Computed values

| Compound | Space group | Case | Method | Remark | Result |
|---|---|---|---|---|---|
| β-Si3N4(10-10) with 4.5 × 10¹⁴ NH2/cm² and 4.5 × 10¹⁴ NH/cm² | - | etch step (*N)3Si(NH2) + H2O(g) → (*N)3Si(OH) + NH3(g) (H2O replacing NH2), 1.32 nm² cell | transition-state theory on HSE06-D3(BJ)//r²SCAN+rVV10 with a ωB97M-V cluster correction | r2SCAN+rVV10 missed its lab check on barriers | log10 of the reaction rate per free site in s⁻¹ from the gas phase at 1 Torr and 25 °C -11.9; log10 of the reaction rate per free site in s⁻¹ from the gas phase at 1 Torr and 250 °C -6.0; log10 of the reaction rate per free site in s⁻¹ from the gas phase at 1 Torr and 600 °C -2.8; log10 of the forward rate constant (s⁻¹) at 25 °C, starting from the adsorbed reactant -10.3; log10 of the forward rate constant (s⁻¹) at 250 °C, starting from the adsorbed reactant -0.8; log10 of the forward rate constant (s⁻¹) at 600 °C, starting from the adsorbed reactant 4.1 |
| metal-ferroelectric-metal stack of (001)-oriented P4mm BaTiO3 and Fe(001) electrodes at zero bias | - | 17 cation planes thick, ending in BaO, bcc Fe strained to fit the film, abrupt single-domain model | LDA on r²SCAN+rVV10 geometries | the same calculation in HSE06 missed its lab check; sensitive to the k-mesh; carriers spilled into the film in r2SCAN+rVV10, so barriers and fields reflect a pinned band edge, not the interface | electron Schottky barrier height with polarization pointing away from the interface -0.23 eV; electron Schottky barrier height with polarization pointing toward the interface -0.24 eV; Φp (P pointing away from the interface) 1.98 eV; p-type SBH (polarization into the interface) 2.00 eV |
| the gas-phase dissociative ionization e⁻ + Si(tBu)Cl2 → Si(tBu)Cl⁺ + Cl + 2 e⁻ | - | - | CCSD(T)//ωB97X-D3(BJ) | not checked against measurements | thermodynamic threshold (T = 0 K) 11.49 eV |
| amorphous In-Ga-Zn oxide (In:Ga:Zn = 2:1:2) | - | O atom (bonded to 2 In and 1 Ga; 3.91 Å from the defect) at interstitial H (charge +1; as a hydroxyl; nearest metals Ga at 2.3 Å, Ga at 2.5 Å, Zn at 2.7 Å, Ga at 3.3 Å and In at 3.3 Å) | LAK on r²SCAN geometries | such values missed their lab check; a learned potential made the glass; includes a lasting rearrangement of the glass | ¹⁷O quadrupolar coupling constant C_Q 3.92 MHz |
| otherwise clean InN(10-10) | - | reaction Mg(C5H5)2(g) + NH2* → NH(MgC5H5)* + C5H6(g) (exchange with a surface group; the two bonds swap partners) at a surface In atom, a neighbouring N bears H, 1.61 nm² cell | transition-state theory on rev-vdW-DF2//r²SCAN+rVV10 | not checked against measurements; a higher saddle may lie on the way; a lower path may exist; the saddle covers only a later part of the step; the surface rearranged as it relaxed | log10 k (s⁻¹) for barrier crossing from the initial state of the path, 400 °C -2.4; log10 k (s⁻¹) for barrier crossing from the initial state of the path, 550 °C 0.5; log10 k (s⁻¹) for barrier crossing from the initial state of the path, 700 °C 2.5 |
| InGaZnO4 | P2/m, monoclinic | fluorine-nitrogen pair (F_{O}–N_{O}), Ga and Zn ordered in rows, charge +1, spin 1/2, on the O site with 2 Ga and 2 Zn at a mean 2.03 Å and the O site with 3 In and 1 Zn at a mean 2.12 Å, about Cs symmetry, nucleus: Ga with 4 O at 1.87 to 2.21 Å and 1 N at 1.92 Å, 1.92 Å from the atom with the most spin, mean of 2 alike | DD-PBE0 on HSE06 geometries | the isotropic part lacks core polarization | ⁶⁹Ga isotropic hyperfine coupling -123 MHz; axial hyperfine coupling constant b of ⁶⁹Ga (with A∥ = a + 2b) 1.49 MHz |
| gas-phase electron-impact dissociative ionization e + AlCl2(NH2) → AlCl2⁺ + NH2 + 2e | - | - | ωB97M-V//ωB97X-D3(BJ) | not checked against measurements | thermodynamic threshold (T = 0 K) 12.37 eV |
| a single Co adatom on Cu(111) with In in a quarter of its top layer | - | - | transition-state theory on RPBE with r²SCAN+rVV10's prefactor | not checked against measurements; the added element's arrangement is assumed | per-path rate constant for hopping in the lowest-barrier direction at 25 °C 16000 s⁻¹; per-path rate constant for hopping in the lowest-barrier direction at 100 °C 730000 s⁻¹; per-path rate constant for hopping in the lowest-barrier direction at 250 °C 5.8e+07 s⁻¹; per-path rate constant for hopping in the lowest-barrier direction at 400 °C 6.6e+08 s⁻¹ |
| Si–Si bond rupture in aqueous medium with OH⁻ as the etching species (silicon represented by the cluster Si(OH)3–SiH3) | - | no further explicit waters, etchant at 1 mol/L, associative path | ωB97M-V/SMD//B3LYP-D4 | this method missed its lab check; with so few waters the separated reactants lie too high, so the etchant seems too reactive | Gibbs free energy of activation ΔG‡ at 25 °C for the greatest climb from the reactants or any previously reached minimum 52.7 kJ/mol; base-10 logarithm of the per-bond Eyring rate in s⁻¹ at 25 °C and an etchant concentration of 1 mol L⁻¹ 3.6 |
| reaction of [Pt(H2O)4]²⁺ with C2H8N2 in water to give [Pt(C2H8N2)(H2O)2]²⁺ and 2 H2O | - | ligand, in any protonation state: ethylenediamine | ωB97M-V/SMD//B3LYP-D4 with 12 explicit outer waters plus a DLPNO-CCSD(T) correction found without them | the same calculation in ωB97M-V/SMD missed its lab check; the method's mean absolute error on like measurements is 2.3 log units; a structure keeps a stray imaginary mode | lg K for complex formation at 25 °C 31.1 |
| an O vacancy in amorphous In-Ga-Zn oxide (In:Ga:Zn = 5:1:6) | - | 162-atom sample no. 2 | HSE06 (relaxed in HSE06) | a learned potential made the glass; not checked against measurements; corrected for the glass's own relaxation | percolation threshold energy for long-range hopping above the most stable site, charge state +2 1.58 eV |
| isolated neutral Ru–Cd diatomic system | - | lowest electronic state found, positive if the Cd end is positive | scalar-relativistic r²SCAN | - | μ at 0.35 Å separation 1.32 D; μ at 0.4 Å separation -1.66 D; μ at 0.45 Å separation -2.31 D; μ at 0.5 Å separation -2.66 D; μ at 0.6 Å separation -3.65 D; μ at 0.7 Å separation -3.82 D |
| single Cu adatom on α-cristobalite SiO2(101) with 4.9 Cl per nm² | - | unreacted with the surface | rev-vdW-DF2 | the same calculation in r2SCAN+rVV10 missed its lab check | binding energy relative to the free atom (positive = bound) 0.19 eV |
| gaseous WCl5 | - | name: tungsten pentachloride | binary-encounter-Bethe (BEB) theory on Hartree-Fock orbitals with an ωB97M-V threshold | not checked against measurements; Hartree-Fock's electronic state may differ from DFT's | total electron-impact ionization cross section at 70 eV 18.4 Å²; total electron-impact ionization cross section at 100 eV 17.9 Å²; total electron-impact ionization cross section at 200 eV 14.1 Å²; total electron-impact ionization cross section at 500 eV 8.18 Å²; total electron-impact ionization cross section at 1000 eV 4.93 Å² |
| Ni-doped Ru(10-10) (one substitutional dopant, site 0.7 Å below the surface) | - | - | rev-vdW-DF2 | this method missed its lab check on pure metals | E_sub (Ni replacing Ru, vs. solid Ru and FM solid Ni) 0.03 eV; segregation energy E_seg with respect to the same type of site at a depth of 4.6 Å (negative if this site is favoured) -0.29 eV |
| NiSi2 | - | A step (close-packed, with a square microfacet) on the (111) surface, fluorite structure, unreconstructed, terrace ending in a whole Si-Ni-Si layer, one layer high, from the vicinal (112) surface with terraces 8.8 Å wide, second lowest-energy edge termination in PBEsol at midway chemical potentials, whose least coordinated atom is Si with 5 neighbours, with 1 more Si atom per period than the crystal and its terraces would have | DFT (PBEsol) | rough, as it depends on the slab's thickness; such dipoles came out smaller than the few measured ones | step dipole moment per repeat unit (positive when it reduces the work function) -0.124 D |